We ran r2SCAN+rVV10 on the reaction [CH3S]* + Hf(NMe2)4 → NMe2* + [CH3S]Hf(NMe2)3 (Hf(NMe2)4 = tetrakis(dimethylamido)hafnium) at a full inhibitor layer of methanethiol (bound by MeSH → CH3S* + ½ H2; 6.3 per nm²) on clean Ru(0001) surface (cell footprint 1.57 nm²) (remark: not checked against measurements) and found that its ETS relative to the separated reactants is 1.43 eV, its activation barrier from the adsorbed state is 2.16 eV, its adsorbed-product state energy with respect to the isolated reactants is 1.16 eV and its reaction energy from the separated reactants to the separated products is 2.12 eV.
We ran rev-vdW-DF2//r2SCAN+rVV10 on the reaction TaCl5 → TaCl4* + Cl* at a full inhibitor layer of butanethiol (bound by BuSH → C4H9S* + ½ H2; 5.9 per nm²), less one molecule per cell, on clean Mo(110) surface (cell footprint 1.54 nm²) (remark: not checked against measurements; the top may be a constrained point on the way into the layer) and found that its ETS relative to the separated reactants is 0.14 eV.
When the reaction O-H* + Ru(C6H6)(chd) → O-Ru(C6H6)(chd·H)* (Ru(C6H6)(chd) = (benzene)(1,3-cyclohexadiene)ruthenium) at a full inhibitor layer of acetic acid (bound by AcOH + OH* → C2H3O2* + H2O; 0.7 per nm²) on methylated a-SiO2 (SiOCH model) with 2.8 Si-CH3 and 1.4 OH per nm² (cell footprint 1.45 nm²) is calculated with HSE06-D3(BJ)//r2SCAN+rVV10 (remark: not checked against measurements; a spectator ligand has slipped on or left its metal; from a constrained structure, not a true saddle; one patch of a glass that a learned potential made; the slab may have a lower form), the ETS relative to the separated reactants is 1.53 eV, the activation barrier from the adsorbed state is 2.23 eV and the change in transition-state energy on inhibition, inhibited minus uninhibited, most favourable site on each surface is 1.33 eV.
We ran optB88-vdW//r2SCAN+rVV10 on the reaction Hf(NEtMe)4 → C12H31HfN4* + H* (by C-H scission; Hf(NEtMe)4 = tetrakis(ethylmethylamido)hafnium) at a full inhibitor layer of (dimethylamino)trimethylsilane (bound by SiMe3(NMe2) → SiC5H14N* + ½ H2; 2.0 per nm²), less one molecule per cell, on clean W(110) surface (cell footprint 1.48 nm²) (remark: not checked against measurements) and found that its ETS relative to the separated reactants is -1.36 eV, its activation barrier from the adsorbed state is 0.53 eV, its change in transition-state energy on inhibition, inhibited minus uninhibited, most favourable site on each surface is 1.37 eV and its adsorbed-product state energy with respect to the isolated reactants is -2.85 eV.
When the reaction [C6H6N]* + Ru(EtCp)2 → EtCp* + [C6H6N]Ru(EtCp) (Ru(EtCp)2 = bis(ethylcyclopentadienyl)ruthenium) at a full inhibitor layer of aniline (bound by aniline → C6H6N* + ½ H2; 4.5 per nm²) on clean (100) surface of TiN (cell footprint 1.78 nm²) is calculated with r2SCAN+rVV10 (remark: not checked against measurements; from a constrained structure, not a true saddle), the ETS relative to the separated reactants is 6.27 eV and the activation barrier from the adsorbed state is 6.86 eV.
We ran optB88-vdW//r2SCAN+rVV10 on the reaction Ru(PhEt)(Et-chd) → Ru(PhEt)* + Et-chd (Ru(PhEt)(Et-chd) = (1-ethyl-1,4-cyclohexadiene)(ethylbenzene)ruthenium) at a full inhibitor layer of acetic acid (bound by AcOH + NH2* → C2H3O2* + NH3; 4.3 per nm²) on amorphous Si3N4 with 4.3×10¹⁴ cm⁻² NH2 and 4.3×10¹⁴ cm⁻² NH (cell footprint 1.16 nm²) (remark: not checked against measurements; from a constrained structure, not a true saddle; its edge-sharing tetrahedra may be unusually reactive; one patch of a glass that a learned potential made; the products lie above the transition state; the slab has a lower form) and found that its ETS relative to the separated reactants is 1.50 eV and its change in transition-state energy on inhibition, inhibited minus uninhibited, most favourable site on each surface is 0.56 eV.
We ran optB88-vdW//r2SCAN+rVV10 on the reaction O-H* + Hf(NO3)4 → O-Hf(NO3)3* + HNO3 on a-Al2O3 (7.2 OH/nm²) (cell footprint 1.11 nm²) (remark: r2SCAN+rVV10 missed its lab check on barriers; one patch of a glass that a learned potential made; other bonds change too; the slab has a lower form) and found that its ETS relative to the separated reactants is -1.36 eV.
We ran HSE06-D3(BJ)//r2SCAN+rVV10 on the reaction O-H* + Hf(NMe2)4 → O-Hf(NMe2)3* + HNMe2 (Hf(NMe2)4 = tetrakis(dimethylamido)hafnium) at a full inhibitor layer of CF3COOH (bound by CF3COOH + OH* → C2O2F3* + H2O; 4.2 per nm²), less one molecule per cell, on a-HfO2 (6.7 OH/nm²) (cell footprint 1.19 nm²) (remark: not checked against measurements; from a constrained structure, not a true saddle; one patch of a glass that a learned potential made) and found that its ETS relative to the separated reactants is -0.12 eV, its activation barrier from the adsorbed state is 0.76 eV and its change in transition-state energy on inhibition, inhibited minus uninhibited, most favourable site on each surface is 1.93 eV.
We ran r2SCAN+rVV10 on the reaction Hf(NMe2)4 → Hf(NMe2)3* + NMe2* (Hf(NMe2)4 = tetrakis(dimethylamido)hafnium) at a full inhibitor layer of methanethiol (bound by MeSH → CH3S* + ½ H2; 6.1 per nm²) on clean Cu(111) surface (cell footprint 1.48 nm²) (remark: not checked against measurements; a surface atom is drawn up, over an unknown barrier; an unconfirmed saddle) and found that its ETS relative to the separated reactants is 1.66 eV and its activation barrier from the adsorbed state is 2.33 eV.
We ran r2SCAN+rVV10 on the reaction Si-O + NH3 → Si-NH2 + H-O of one molecule with one Si-O bond in borophosphosilicate glass with three B and two P to 14 Si (modelled as Si28B6P4O75) (at one 1.64 Å bond picked as typical, with the attacked Si bonded to 4 O, and the leaving O to 2 Si at an angle of 128° to the bond) (remark: barely checked against measurements; the glass is a bond-switching model; probably about 0.2 eV too low, to judge by coupled cluster on molecules) and found that its E(TS) − E(free molecule) − E(empty glass) is 1.70 eV.
We ran PBE0-D3(BJ) on r2SCAN+rVV10 geometries on the reaction Si-O + NH3 → Si-NH2 + H-O of one molecule with one Si-O bond in fluorinated silica glass (SiOF) at 7 at.% F (simulated as Si36F8O68) (breaking one 1.63 Å bond picked so that both TS and product lie low in energy, where the target Si has 4 bonds to O and the outgoing O has 2 to Si meeting at 123°) (remark: barely checked against measurements; the glass is a bond-switching model; probably about 0.2 eV too low, to judge by coupled cluster on molecules) and found that its E(TS) − E(free molecule) − E(empty glass) is 0.39 eV.